Calculated properties

compound  space group  theory  volume [Å³/atom]
AuAg2K3As2  P21/m  r2SCAN  28